According to HSE06-D3(BJ)//r2SCAN+rVV10 with a CCSD(T) cluster correction, the etch step (*O)SiF3 + HCl(g) + NH3(g) → *OH + NH3(g) + SiClF3(g) (HCl breaking the last Si-O back bond, with NH3 as the proton's relay; once the site has reacted with 2 HF) on α-cristobalite SiO2(101) with 4.9 single silanols per nm² (1.63 nm² cell) (remark: not checked against measurements; a better way to the gas may need less) has an E_des (both gaseous products together) of 1.06 eV.
At the ωB97M-V//r2SCAN+rVV10 level, the etch step *Ga + *NH2 + HF(g) + NH3(g) → *Ga-F + NH3(g) + NH3(g) (HF turning NH2 into NH3, with NH3 as the proton's relay) on (0001)-oriented GaN whose top Ga sites are 75% NH2-covered and otherwise NH3-covered (1.05 nm² cell) (remark: not checked against measurements; includes a rearrangement after desorption; the polar slab has an unscreened field) shows a combined desorption energy of the two gas-phase products of -0.83 eV.